DFT results

Task: estimate the r²SCAN result for L12 InNi3(311) (6.7 Å thick film) (remark: doubtful).
Answer: work function 4.40 eV

Q: What does LDA give for triclinic Cd2CuO8P2(001) (space group No. 2) (6.5 Å thick film) (remark: doubtful)?
A: The work function is 6.27 eV.